Computed values

r2SCAN + harmonic transition-state theory predicts that Cl migration by the interstitial mechanism in MoSi2 (I4/mmm) (on the way Cl takes a site of Si and pushes that atom out, in the fastest direction, within the (001) plane) (remark: not checked against measurements; one saddle of the network is mostly a move of host atoms, with an assumed prefactor; most of the impurity would be trapped at vacancies, so a measured diffusivity would be lower) has a base-10 logarithm of the diffusivity D (m²/s) at 100 °C of -23.4, a base-10 logarithm of the diffusivity D (m²/s) at 400 °C of -16.0, a base-10 logarithm of the diffusivity D (m²/s) at 800 °C of -12.6, an effective activation energy of diffusivity, −k$_B$ d(ln D)/d(1/T), at 400 °C of 1.22 eV and a log₁₀[D₀/(m² s⁻¹)] at 400 °C of -6.9. RPBE + harmonic transition-state theory on rescaled r2SCAN geometries and vibrations gives an added fluorine atom in amorphous Ti$_{47}$N$_{33}$O$_{20}$ (over-barrier hopping only, averaged over simulation cells) (remark: not checked against measurements; a site's energy may be too low, if the glass itself settled; a most stable site has a host atom moved to another place, and a lower one may have been missed; the glass itself settled at a site, which makes this unsure; the glass itself settled at a saddle, which makes this unsure; a cell of the glass isn't fully settled; the settled glass's own saddles weren't calculated, which makes the barrier unsure; for H in metallic glasses such barriers are mostly above the measured ones; a learned potential made the glass; may be off by several orders of magnitude) a decimal logarithm of diffusivity D in m²·s⁻¹ at T = 25 °C of -48.4, a decimal logarithm of diffusivity D in m²·s⁻¹ at T = 100 °C of -40.1 and a decimal logarithm of diffusivity D in m²·s⁻¹ at T = 400 °C of -25.3. RPBE + harmonic transition-state theory on rescaled r2SCAN geometries and vibrations gives migration of the C interstitial in V$_2$N (P$\bar{3}$1m, #162) (migration through the N site with C kicking out its occupant, direction of minimum diffusivity, (001) in-plane) (remark: not checked against measurements; the lowest interstitial has a host atom off its site, which may take a high barrier to reach; in the undisturbed crystal it would dissolve less, bind to vacancies more strongly and perhaps move faster; one saddle of the network is mostly a move of host atoms, with an assumed prefactor) a base-10 logarithm of the diffusivity D (m²/s) at 100 °C of -42.1, a base-10 logarithm of the diffusivity D (m²/s) at 400 °C of -26.3, a base-10 logarithm of the diffusivity D (m²/s) at 800 °C of -19.0, an effective activation energy of diffusivity, −k$_B$ d(ln D)/d(1/T), at 400 °C of 2.61 eV and a log₁₀[D₀/(m² s⁻¹)] at 400 °C of -6.7. r2SCAN + harmonic transition-state theory predicts that Cl migration by the interstitial mechanism in WSi2 (I4/mmm) (in the slowest direction, along [001]) (remark: not checked against measurements; most of the impurity would be trapped at vacancies, so a measured diffusivity would be lower) has a base-10 logarithm of the diffusivity D (m²/s) at 100 °C of -31.4, a base-10 logarithm of the diffusivity D (m²/s) at 400 °C of -19.8, a base-10 logarithm of the diffusivity D (m²/s) at 800 °C of -14.4, an effective activation energy of diffusivity, −k$_B$ d(ln D)/d(1/T), at 400 °C of 1.94 eV and a log₁₀[D₀/(m² s⁻¹)] at 400 °C of -5.3. r2SCAN + harmonic transition-state theory predicts that migration of the Br interstitial in Ni$_3$Si (Pm$\bar{3}$m, #221) (host Si pushed off its site and replaced by Br in the relaxed initial state) (remark: not checked against measurements; the small cell strains the interstitial, raising its energy; the small cell strains the saddle, raising its energy; one saddle of the network is mostly a move of host atoms, with an assumed prefactor; most of the impurity would be trapped at vacancies, so a measured diffusivity would be lower; reaching this path from the most stable site may cost more) has a base-10 logarithm of the diffusivity D (m²/s) at 100 °C of -17.6, a base-10 logarithm of the diffusivity D (m²/s) at 400 °C of -13.3, a base-10 logarithm of the diffusivity D (m²/s) at 800 °C of -11.3, an effective activation energy of diffusivity, −k$_B$ d(ln D)/d(1/T), at 400 °C of 0.71 eV and a log₁₀[D₀/(m² s⁻¹)] at 400 °C of -7.9. RPBE + harmonic transition-state theory on rescaled r2SCAN geometries and vibrations predicts that an added fluorine atom in amorphous Hf$_{41}$Si$_{11}$N$_{48}$ (over-barrier hopping only, averaged over simulation cells) (remark: not checked against measurements; a most stable site has a host atom moved to another place, and a lower one may have been missed; mostly host atoms move at a saddle, so the prefactor is poor; for H in metallic glasses such barriers are mostly above the measured ones; a learned potential made the glass; may be off by several orders of magnitude) has a decimal logarithm of diffusivity D in m²·s⁻¹ at T = 25 °C of -50.1, a decimal logarithm of diffusivity D in m²·s⁻¹ at T = 100 °C of -41.4 and a decimal logarithm of diffusivity D in m²·s⁻¹ at T = 400 °C of -26.0. PBEsol + harmonic transition-state theory on rescaled r2SCAN geometries and vibrations predicts that an added oxygen atom in amorphous Ru$_{80}$P$_{20}$ (over-barrier hopping only, averaged over simulation cells) (remark: not checked against measurements; a most stable site has a host atom moved to another place, and a lower one may have been missed; for H in metallic glasses such barriers are mostly above the measured ones; a learned potential made the glass; may be off by several orders of magnitude) has a decimal logarithm of diffusivity D in m²·s⁻¹ at T = 25 °C of -31.0, a decimal logarithm of diffusivity D in m²·s⁻¹ at T = 100 °C of -26.1 and a decimal logarithm of diffusivity D in m²·s⁻¹ at T = 400 °C of -17.5.